Simulation summary

PBEsol run on SiGeO4 in #20 (remark: doubtful: it includes the strain energy of another functional's geometry) finished: energy of formation = -2.27 eV per atom
PET-OMAD-S (machine-learned potential) run on TiSnTe4 in #74 finished: energy of formation = -0.38 eV per atom
TPSS run on W2MoCrN4 in #164 (remark: doubtful: it includes the strain energy of another functional's geometry) finished: energy of formation = -0.37 eV per atom
r²SCAN+D4 run on BiSbTe3 in #160, ultrathin sheet, 1L (remark: doubtful: it includes the strain energy of another functional's geometry) finished: energy of formation = -0.15 eV per atom